formula; symmetry; case; functional; result
Cu₈Be₁₅PdGa₈Te₃₂; P-4; -; HSEsol; E_f -0.42 eV per atom
Pt₃Bi₂S₂; I2₁3; neutral V_S center; r²SCAN; change in net magnetic moment per vacancy 0.00 μ_B
TiV₂N; P4/nmm; (110)-oriented surface; r²SCAN; work function 4.11 eV
YMg₁₀Ag₂; Fmmm; (010)-oriented surface; r²SCAN; surface energy per unit area 0.96 J/m2
Sc36Ru24Zn12C; Fmm2; no spin; r²SCAN; mean atomic volume 17.0 Å³/atom
V₅B₆; Cmmm; -; r²SCAN; mean atomic volume 8.6 Å³/atom
Ba2ZnWO6; Fm-3m; -; G₀W₀@r²SCAN; calculated difference between the direct and fundamental G0W0 band gaps without excitonic effects 0.06 eV
Ru2Sn3; I-42m; -; r²SCAN; net magnetization 0.00 μB/atom